Computed values

Formula & Symmetry & Functional & Total magnetic moment per atom [μ_B/atom] \\
\hline
Sn$_3$In & #139 & r²SCAN & 0.00 \\
SnCd$_2$SiAs$_4$ & #82 & r2SCAN+rVV10 & 0.00 \\